Calculated properties

Task: estimate the DFT-PBE result for CoNi4Si10 (I4/mmm, tetragonal) (+0.5% biaxial strain in the (001) plane).
Answer: lattice strain Δd/d0 of the (001) planes -0.723 %

Q: What does DFT-PBE give for HfZrSiGeO8 (I-4m2, tetragonal) (+2.4% biaxial strain in the (001) plane)?
A: The lattice strain Δd/d0 of the (001) planes is -1.397 %.

Q: What does DFT-PBEsol give for ScTiCu2 (P4/mmm, tetragonal) (-2.4% biaxial strain in the (001) plane)?
A: The lattice strain Δd/d0 of the (001) planes is 2.822 %.

Q: What does DFT-PBEsol give for MoGeSi (I4mm, tetragonal) (+1.5% biaxial strain in the (001) plane)?
A: The lattice strain Δd/d0 of the (001) planes is -0.595 %.